## YInN2 [R-3m], on the lattice of ScInN2
PBEsol results
average distance from each atom to its closest neighbor: 2.273 Å
average nearest-neighbor distance at the 6-coordinate Y site: 2.302 Å

## NbTa [Pm-3m], on the lattice of NbW
PBEsol results
average distance from each atom to its closest neighbor: 2.777 Å
average nearest-neighbor distance at the 8-coordinate Ta site: 2.777 Å